Calculated properties

Within LAK, tetragonal Hf<sub>2</sub>Ti<sub>3</sub>N<sub>5</sub> [I4/mmm, No. 139] (remark: doubtful: it includes the strain energy of another functional's geometry) is found to have a formation energy per atom of -1.81 eV atom⁻¹.

orthorhombic TiIrO<sub>4</sub> [Cmmm, No. 65] was studied in r²SCAN (remark: doubtful: it includes the strain energy of another functional's geometry), where its formation energy per atom equals -2.07 eV atom⁻¹.